Crystal, Space group, Case, Method, Remark, Energy difference E − E(FM start) [meV per Fe atom]
L12 FePd3, -, NM calculation, RPA@PBEsol, doubtful: it includes the strain energy of another functional's geometry, 1584
triclinic FeS6F2, "P-1, #2", NM calculation, LDA+U, doubtful: it includes the strain energy of another functional's geometry, 1871
LaFe2Ga, P63/mmc, no spin, optB88-vdW, doubtful: it includes the strain energy of another functional's geometry, 96.38
cubic FeNbF6, "Fm-3m, #225", "collinear AFM, moments changing sign from one (111) plane to the next", vdW-DF2, doubtful: it includes the strain energy of another functional's geometry, 127.8
cubic Fe3Si, "Fm-3m, #225", NM calculation, RPA@PBEsol, doubtful: it includes the strain energy of another functional's geometry, 309.7
tetragonal Fe2Pt5Zn, "I4/mmm, #139", "collinear AFM, moments changing sign from one (001) plane to the next", hybrid DFT (HSE06), doubtful: it includes the strain energy of another functional's geometry, -6.19
orthorhombic Fe2Pd7, "Fmmm, #69", NM calculation, BEEF-vdW, doubtful: it includes the strain energy of another functional's geometry, 1371
trigonal FeGa2S4, "P-3m1, #164", NM calculation, r²SCAN+rVV10, -, 316.0
monoclinic Sc2Fe2CSn2, "C2/m, #12", NM calculation, DFT-LDA, doubtful: it includes the strain energy of another functional's geometry, -288.5
trigonal Cs2FeF6, "P-3m1, #164", NM calculation, DFT (r2SCAN), doubtful: it includes the strain energy of another functional's geometry, 1480
trigonal Fe2Ga2O5, "P-3m1, #164", "collinear AFM, moments changing sign from one (11-20) plane to the next", PBEsol+SOC, doubtful: it includes the strain energy of another functional's geometry, 164.7
tetragonal ZrTa2Fe3, "P4/mmm, #123", NM calculation, r²SCAN+SOC, doubtful: it includes the strain energy of another functional's geometry, 241.4